## Lu3Ni–SiO2 interface
r2SCAN with HSE06 band edges results
remark: a learned potential made the glass; doubtful
hole Schottky barrier: 6.021 eV

## CoW–ZrO2 interface
r2SCAN with HSE06 band edges results
remark: a learned potential made the glass; doubtful
hole Schottky barrier: 3.651 eV

## Ca3W–Al2O3 interface
r2SCAN with HSE06 band edges results
remark: a learned potential made the glass; doubtful
hole Schottky barrier: 5.106 eV

## Ir3Ru–ZrO2 interface
r2SCAN with HSE06 band edges results
remark: a learned potential made the glass; doubtful
hole Schottky barrier: 3.178 eV

## largely disordered Al3Ni–HfO2 interface, with 2 O/nm² at the interface
r2SCAN with HSE06 band edges results
remark: a learned potential made the glass; doubtful
hole Schottky barrier: 4.479 eV

## crystalline TaZrN2–HfO2 interface
r2SCAN with HSE06 band edges results
remark: a learned potential made the glass; doubtful
hole Schottky barrier: 3.803 eV

## Hf0.6Sc0.4O1.54N0.17/GaN heterojunction
r2SCAN with hybrid band edges results
remark: a learned potential made the glass
valence band discontinuity (hole barrier): 0.43 eV

## crystalline HfMg–ZrO2 interface, with 2 O/nm² at the interface
r2SCAN with HSE06 band edges results
remark: a learned potential made the glass; doubtful
hole Schottky barrier: 4.355 eV

## Cd3Al on amorphous HfO2
r2SCAN with HSE06 band edges results
remark: a learned potential made the glass; doubtful
hole Schottky barrier: 4.256 eV

## amorphous Ho2O3 on 4H-SiC
r2SCAN with hybrid band edges results
remark: a learned potential made the glass; 4f levels left out
valence band discontinuity (hole barrier): 2.598 eV

## Ga0.8Hf0.2O1.6/GaN heterojunction
r2SCAN with hybrid band edges results
remark: a learned potential made the glass
valence band discontinuity (hole barrier): 1.123 eV

## Nb3La–Al2O3 interface
r2SCAN with HSE06 band edges results
remark: a learned potential made the glass; doubtful
hole Schottky barrier: 4.952 eV

## crystalline Mo3Ti on amorphous HfO2
r2SCAN with HSE06 band edges results
remark: a learned potential made the glass; doubtful
hole Schottky barrier: 4.024 eV

## crystalline Ru3Mo on amorphous Al2O3 with 2 O/nm² between them
r2SCAN with HSE06 band edges results
remark: a learned potential made the glass; doubtful
hole Schottky barrier: 3.895 eV

## Cu3Mo on amorphous SiO2
r2SCAN with HSE06 band edges results
remark: a learned potential made the glass; doubtful
hole Schottky barrier: 5.276 eV

## monolayer BiOI on Bi(01-12)
r2SCAN+rVV10 with HSE06 band edges results
remark: this method failed a lab check: a barrier's change between two contacts, against spectra
hole Schottky barrier: 2.386 eV

## crystalline Ta–Al2O3 interface
r2SCAN with HSE06 band edges results
remark: a learned potential made the glass; doubtful
hole Schottky barrier: 4.43 eV

## Sc0.8Ti0.2O1.6/GaN heterojunction
r2SCAN with hybrid band edges results
remark: a learned potential made the glass
valence band discontinuity (hole barrier): 0.878 eV

## crystalline NbYC2–ZrO2 interface, with 2 O/nm² at the interface
r2SCAN with HSE06 band edges results
remark: a learned potential made the glass; doubtful
hole Schottky barrier: 4.409 eV

## largely disordered BeRe–Al2O3 interface, with 4.5 O/nm² at the interface
r2SCAN with HSE06 band edges results
remark: a learned potential made the glass; doubtful
hole Schottky barrier: 4.072 eV

## MgZr on amorphous HfO2
r2SCAN with HSE06 band edges results
remark: a learned potential made the glass; doubtful
hole Schottky barrier: 4.543 eV

## crystalline NiRu–HfO2 interface, with 7 O/nm² at the interface
r2SCAN with HSE06 band edges results
remark: a learned potential made the glass; doubtful
hole Schottky barrier: 2.431 eV

## InTi–HfO2 interface
r2SCAN with HSE06 band edges results
remark: a learned potential made the glass; doubtful
hole Schottky barrier: 4.149 eV

## crystalline Re3Ni–ZrO2 interface, with 2 O/nm² at the interface
r2SCAN with HSE06 band edges results
remark: a learned potential made the glass; doubtful
hole Schottky barrier: 3.526 eV

## largely disordered AlZr–Al2O3 interface, with 7 O/nm² at the interface
r2SCAN with HSE06 band edges results
remark: a learned potential made the glass; doubtful
hole Schottky barrier: 4.739 eV

## crystalline MoN–ZrO2 interface, with 7 O/nm² at the interface
r2SCAN with HSE06 band edges results
remark: a learned potential made the glass; doubtful
hole Schottky barrier: 2.611 eV

## Tl3Nb–ZrO2 interface
r2SCAN with HSE06 band edges results
remark: a learned potential made the glass; doubtful
hole Schottky barrier: 3.941 eV

## crystalline Mo3WN4–HfO2 interface, with 7 O/nm² at the interface
r2SCAN with HSE06 band edges results
remark: a learned potential made the glass; doubtful
hole Schottky barrier: 2.704 eV

## Ti0.9Si0.1O2/4H-SiC heterojunction
r2SCAN with hybrid band edges results
remark: a learned potential made the glass
valence band discontinuity (hole barrier): 2.062 eV

## HfTa on amorphous ZrO2
r2SCAN with HSE06 band edges results
remark: a learned potential made the glass; doubtful
hole Schottky barrier: 4.217 eV

## largely disordered Ti3Tl on amorphous ZrO2 with 2 O/nm² between them
r2SCAN with HSE06 band edges results
remark: a learned potential made the glass; doubtful
hole Schottky barrier: 4.294 eV

## Hf–HfSiO4 interface
r2SCAN with HSE06 band edges results
remark: a learned potential made the glass; doubtful
hole Schottky barrier: 4.943 eV